Simulation summary

| formula | space group | system | functional | remark | result |
|---|---|---|---|---|---|
| zinc-blende GaAs | F-43m | Be on Ga's site next to a vacancy of Ga, net spin 0 μB at charge 0 and 1 μB at charge -1, in a metastable form at charge -1 | HSE06 hybrid DFT | the same atoms are lower as another defect; the spin is unsure; may be a broken-symmetry spin state; from an extrapolated curve; such barriers missed their lab check, and real ones can be far lower | classical capture barrier from the configuration-coordinate curves (electron capture at charge 0) 1.14 eV; Marcus capture barrier (electron capture at charge 0) 0.68 eV; classical capture barrier from the configuration-coordinate curves (hole capture at charge -1) 0.04 eV; Marcus capture barrier (hole capture at charge -1) 0.02 eV |
| hexagonal palladium silicide | P-62m | vacancy-mediated potassium diffusion, substitutional on the Pd site, paired with V_Pd | r2SCAN meta-GGA | not checked against measurements; the host rearranges differently round the pair and the lone vacancy | solute-vacancy binding energy (positive if they attract) 0.52 eV |
| interstitial hydrogen near the interfaces of SiO2 with the two polar faces of 4H-SiC (model 3) | - | 0.1 Å into the amorphous SiO2 from interface 2, the C face, (000-1), of 4H-SiC against SiO2, bonded to 1 C at charge +1, bonded to 1 Si at charge -1 | HSE06 hybrid DFT | one site in one model; its depth differs with its charge; this method missed its lab check | effective correlation energy U (charge 0) -1.52 eV |
| low quartz (silicon dioxide) | - | copper interstitial paired with a substitutional hafnium impurity at the silicon site, q = +2, S = 1/2, approximately C1 symmetry | r2SCAN on HSE06 geometries | - | net spin on all the Cu atoms 0.69 electrons; net spin on all the Hf atoms 0.00 electrons; net spin on all the O atoms 0.31 electrons; net spin on all the Si atoms 0.00 electrons |
| reaction AlH2(hfac)* → AlH2* + hfac* on Al/Cu-terminated η2-CuAl(001) (axes b < c < a) | - | hfac: hexafluoroacetylacetonate | optB88-vdW//rev-vdW-DF2 | this method puts whole depositions too far uphill | reaction energy (each species adsorbed separately) 0.78 eV |
| tetragonal tungsten disilicide | I4/mmm | Sc in solid solution, element-rich limits at μi = μi(pure element) or where a vacancy formation energy reaches zero, other compounds neglected | RPBE on r2SCAN geometries | the same calculation in r2SCAN missed its lab check; may not be converged with the cell's size; this route is in doubt | equilibrium activation energy of diffusion by W vacancies, from its most stable site (W-rich) 9.15 eV; equilibrium activation energy of diffusion by W vacancies, from its most stable site (Si-rich) 8.19 eV |
| hybrid organosilica glass (SiCOH) with CH2 substituted for one in four bridging oxygens (simulation cell Si32C16O48H32) | - | reaction Si-O + CH3OH → Si-OCH3 + H-O of one molecule with one Si-O bond, one site picked for a low-lying TS, d(Si–O) = 1.64 Å, ∠Si–O–Si = 131°, attacked Si bound to 3 O + 1 C, leaving O to 2 Si | PBE0-D3(BJ) on r2SCAN+rVV10 geometries | the glass is a bond-switching model | calculated gap of the cell at Γ (before the molecule comes) 7.13 eV; calculated gap of the cell at Γ (with the molecule beside it, before it reacts) 7.21 eV; calculated gap of the cell at Γ (in the product) 7.20 eV |
| O dangling bond (backed by one Si) with added H near the interface of SiO2 on Si(111) (model 2) | - | 0.7 Å into the a-SiO2 from interface 2 | HISS | one site in one model; a lower structure may be missing; the same calculation in HSE06 missed its lab check | binding energy (positive if bound) relative to a free H atom (charge 0 before and after) 4.90 eV; binding energy (positive if bound) relative to a free H atom (Fermi level at the VBM of Si) 4.90 eV; binding energy (positive if bound) relative to a free H atom (Fermi level at mid-gap of Si) 4.53 eV; binding energy (positive if bound) relative to a free H atom (Fermi level at the CBM of Si) 3.83 eV |
| orthorhombic nickel trialuminide | Pnma | Fe3C-type structure (c < a < b), (010)[001] shear, other stress components relaxed | RPBE | the same calculation in r2SCAN missed its lab check | ideal shear strength (first peak of the true stress) 7.79 GPa |
| vitreous InGaZnO4 | - | reaction Zn-O + NH3 → Zn-NH2 + H-O of one molecule with one Zn-O bond, at one 1.97 Å bond picked as typical, with the attacked Zn bonded to 5 O, and the leaving O to 1 Ga, 1 Zn and 1 In at angles of 99° and 126° to the bond, with the molecule beside it, before it reacts | r2SCAN+rVV10 | a learned potential made the glass; other bonds change too | distance from the attacked Zn to the leaving O 1.94 Å; distance from the attacked Zn to the molecule's N 3.00 Å; distance from the molecule's N to the transferred H 1.03 Å; distance from the leaving O to the transferred H 2.81 Å |
| decomposition of the HI adsorbate to H and I adatoms on mixed Co/Si-terminated CoSi2(110) | - | - | harmonic transition-state theory on RPBE//rev-vdW-DF2 | - | log10 of the forward rate constant in s⁻¹ (200 °C) 11.6; log10 of the forward rate constant in s⁻¹ (300 °C) 11.8; log10 of the forward rate constant in s⁻¹ (400 °C) 11.9; log10 of the backward rate constant in s⁻¹ (300 °C, per site at unit coverages) 3.4; log10 of the reaction probability per collision from the gas (300 °C) -2.3 |
| (111) surface of aluminum, initially bare, with 3.6 bromine atoms added per square nanometer | - | recoil ejection of AlBr from the surface, recoil of 3.212 eV along the outward normal given to the entire AlBr group with the ligands it shares with neighbours, 9 Al–Al and 1 Br–Al surface bonds, Al 2.66 Å beneath the top atom, cell area 0.83 nm², 0 K, one trajectory | r2SCAN molecular dynamics | - | magnetic moment within the AlBr's atomic spheres (at 260.97 fs) 0.00 μB; magnetic moment within the AlBr's atomic spheres (at 373.94 fs) 0.00 μB |